Computed values

compound  space group  case  method  result
ordered Ga0.5Al0.5P  Pmn21  (001) plane strained biaxially by -1.5%  GGA-PBEsol  elastic strain energy 4.049 meV per atom; average in-plane stress (tensile positive) -2.100 GPa
MoP  P-6m2  (0001) plane strained biaxially by -0.75%  CHGNet 0.3.0 (machine-learned potential)  elastic strain energy 0.759 meV per atom; average in-plane stress (tensile positive) -1.193 GPa
zinc-blende GaSb  F-43m  +2% [110] uniaxial strain  DFT-LDA  elastic strain energy 2.579 meV per atom; uniaxial stress (tension positive) 1.444 GPa
α-NaCoO2  -  +3% axial strain along [1-100] at fixed cross-section  WC  elastic strain energy 8.004 meV per atom; uniaxial stress (tension positive) 8.994 GPa
Y6NiI10  P-1  -0.75% [001] uniaxial strain  PET-OMat-S (machine-learned potential)  elastic strain energy 0.186 meV per atom; uniaxial stress (tension positive) -0.222 GPa
Sn5Ge5Si2  Cm  under +1.8% shear between [100] and [010]  PET-OMat-S (machine-learned potential)  elastic strain energy 1.058 meV per atom; shear component of the stress tensor 0.673 GPa
wurtzite AlAs  P63mc  (10-10) plane strained biaxially by -1%  GGA-PBEsol  elastic strain energy 2.115 meV per atom; average in-plane stress (tensile positive) -1.467 GPa
In6As5N  P31m  +2.4% (0001) biaxial strain, out-of-plane dimension fixed  DFT-LDA  elastic strain energy 13.73 meV per atom; average in-plane stress (tensile positive) 3.451 GPa
Al4Hf3C6  R-3m  (0001) plane strained biaxially by +0.75%  GGA-PBEsol  elastic strain energy 2.044 meV per atom; average in-plane stress (tensile positive) 3.651 GPa
Zr2AgC  P63/mmc  (0001) plane strained biaxially by -0.5%  PET-OMat-S (machine-learned potential)  elastic strain energy 0.577 meV per atom; average in-plane stress (tensile positive) -1.067 GPa
ordered Sn0.75Si0.25  P-4m2  -4.5% (100) biaxial strain, out-of-plane dimension fixed  PET-OMAD-S (machine-learned potential)  elastic strain energy 46.99 meV per atom; average in-plane stress (tensile positive) -5.997 GPa
GaAlO3  R3c  (0001) plane strained biaxially by -0.75%  GGA-PBEsol  elastic strain energy 1.839 meV per atom; average in-plane stress (tensile positive) -3.977 GPa